First-principles data

A Ga atom (neighbours O at 1.82, 1.85, 1.86 and 1.86 Å; nearest metal Ga at 2.94 Å; 3.04 Å from the defect) at interstitial H (charge +1; as a hydroxyl; nearest metals Zn at 2.4 Å, Zn at 2.5 Å, Ga at 2.6 Å, Zn at 2.7 Å and Ga at 3.0 Å) in amorphous GaZnO_x (Ga/Zn = 2/1) was studied in LAK on r²SCAN geometries (remark: such values missed their lab check; a learned potential made the glass; includes a lasting rearrangement of the glass; the sign means little, as η is near 1), where its NQCC C_Q for Ga-71 equals -12.2 MHz and its EFG asymmetry parameter η equals 0.98. Within HSE06 on r²SCAN geometries, a Ga atom (with a share of the trapped electrons; neighbours O at 1.86, 1.87 and 1.97 Å; nearest metal Ga at 2.39 Å; 2.34 Å from the defect) at interstitial H (charge -1; as a hydroxyl; nearest metals Ga at 2.3 Å, Zn at 2.5 Å, In at 2.6 Å, Ga at 3.1 Å and In at 3.1 Å) in amorphous mixed oxide of indium, gallium and zinc in the atomic proportions 2:3:1 (remark: such values missed their lab check; a learned potential made the glass; metals trap two of the electrons, and in HSE06 such forms are almost never as stable as charge +1; includes a lasting rearrangement of the glass) is found to have a NQCC C_Q for Ga-71 of -27.5 MHz and an EFG asymmetry parameter η of 0.83. A Ga atom (neighbours O at 1.88, 1.88, 1.89 and 1.90 Å; nearest metal Ga at 2.97 Å; 3.92 Å from the defect) at an O vacancy (charge +2; the missing O was bonded to 3 Ga; nearest metals Ga at 1.9 Å, Ga at 1.9 Å, Ga at 2.0 Å, Ga at 3.5 Å and Ga at 3.6 Å) in amorphous InGaO_x (In/Ga = 1/5) was studied in LAK on r²SCAN geometries (remark: such values missed their lab check; a learned potential made the glass), where its NQCC C_Q for Ga-71 equals 19.6 MHz and its EFG asymmetry parameter η equals 0.74. Within HSE06 on r²SCAN geometries, a Ga atom (bonded to 4 O; 3.25 Å from the defect) at an O vacancy (charge +2; the missing O was bonded to 1 Ga and 3 Zn; nearest metals Ga at 2.0 Å, Zn at 2.1 Å, Zn at 2.6 Å, Zn at 2.7 Å and Ga at 3.2 Å) in amorphous Ga-Zn oxide (Ga:Zn = 1:5) (remark: such values missed their lab check; a learned potential made the glass) is found to have a NQCC C_Q for Ga-71 of 28.4 MHz. A Ga atom (bonded to 4 O at 1.82 to 1.85 Å) (the higher in coupling of 2 such) in amorphous mixed oxide of indium, gallium and zinc in the atomic proportions 1:4:1 (defect-free, melt-quenched sample 4) was studied in HSE06 on r²SCAN geometries (remark: such values missed their lab check; a learned potential made the glass), where its NQCC C_Q for Ga-71 equals 13.5 MHz. Within HSE06 on r²SCAN geometries, a Ga atom (bonded to 5 O at 1.89 to 2.01 Å) in amorphous GaZnO_x (Ga/Zn = 5/1) (defect-free, melt-quenched sample 4) (remark: such values missed their lab check; a learned potential made the glass) is found to have a NQCC C_Q for Ga-71 of -17.3 MHz. A Ga atom (bonded to 4 O; 2.31 Å from the defect) at an O vacancy with one H 2.1 Å away (charge -1; as H on metal; the missing O was bonded to 3 Ga; the metals nearest to the vacant site are Ga at 1.4 Å, Ga at 1.6 Å, Ga at 2.2 Å, Ga at 3.2 Å and Ga at 3.6 Å) in a-Ga₂O₃ was studied in r²SCAN (remark: such values missed their lab check; a learned potential made the glass; metals trap two of the electrons), where its NQCC C_Q for Ga-71 equals -17.4 MHz and its EFG asymmetry parameter η equals 0.74. A Ga atom (bonded to 4 O; to 5 O without the defect; 3.92 Å from the defect) at interstitial H (charge -1; as a hydroxyl; nearest metals Ga at 2.4 Å, In at 2.6 Å, In at 2.7 Å, In at 2.8 Å and In at 2.9 Å) in amorphous InGaO_x (In/Ga = 3/1) was studied in HSE06 on r²SCAN geometries (remark: such values missed their lab check; a learned potential made the glass; metals trap two of the electrons, and in HSE06 such forms are almost never as stable as charge +1; includes a lasting rearrangement of the glass; the sign means little, as η is near 1), where its NQCC C_Q for Ga-71 equals 20.1 MHz. Within r²SCAN, a Ga atom (with a share of the trapped electrons; neighbours O at 1.87, 1.89 and 1.96 Å; nearest metal Zn at 2.37 Å; 2.72 Å from the defect) at an O vacancy holding one H (charge -1; as H on metal; the missing O was bonded to 1 Ga and 2 Zn; nearest metals Zn at 1.5 Å, Zn at 2.1 Å, Ga at 2.7 Å, Ga at 2.9 Å and Ga at 3.4 Å) in amorphous Ga-Zn oxide (Ga:Zn = 1:1) (remark: such values missed their lab check; a learned potential made the glass; metals trap two of the electrons; the sign means little, as η is near 1) is found to have a NQCC C_Q for Ga-71 of 23.9 MHz and an EFG asymmetry parameter η of 0.97. Within LAK on r²SCAN geometries, a Ga atom (with a share of the trapped electrons; neighbours O at 1.91, 1.96 and 2.05 Å; nearest metal Zn at 2.49 Å; 1.65 Å from the defect) at an O vacancy holding one H (charge -1; as H on metal; the missing O was bonded to 1 Ga and 2 Zn; nearest metals Zn at 1.6 Å, Ga at 1.6 Å, Zn at 2.6 Å, Zn at 2.7 Å and Zn at 3.4 Å) in amorphous mixed oxide of indium, gallium and zinc in the atomic proportions 2:1:1 (remark: such values missed their lab check; a learned potential made the glass; it may ionize in a larger cell; metals trap two of the electrons, and in HSE06 such forms are almost never as stable as charge +1) is found to have a NQCC C_Q for Ga-71 of -28.3 MHz and an EFG asymmetry parameter η of 0.82. Within LAK on r²SCAN geometries, a Ga atom (bonded to 5 O; 3.74 Å from the defect) at an O vacancy holding one H (charge +1; as H on metal; the missing O was bonded to 2 Ga and 1 Zn; nearest metals Ga at 1.8 Å, Ga at 1.8 Å, Zn at 2.6 Å, Zn at 3.2 Å and Ga at 3.4 Å) in amorphous In-Ga-Zn oxide (In:Ga:Zn = 1:3:6) (remark: such values missed their lab check; a learned potential made the glass) is found to have a NQCC C_Q for Ga-71 of -17.3 MHz. A Ga atom (bonded to 5 O; to 4 O without the defect; 2.32 Å from the defect) at an O vacancy with one H 6.8 Å away (charge +1; as H on metal; the missing O was bonded to 2 In, 1 Ga and 1 Zn; the metals nearest to the vacant site are Zn at 1.9 Å, In at 1.9 Å, Ga at 2.3 Å, In at 2.5 Å and In at 3.4 Å) in amorphous In-Ga-Zn oxide (In:Ga:Zn = 3:2:1) was studied in r²SCAN (remark: such values missed their lab check; a learned potential made the glass; includes a lasting rearrangement of the glass), where its NQCC C_Q for Ga-71 equals -24.2 MHz and its EFG asymmetry parameter η equals 0.81.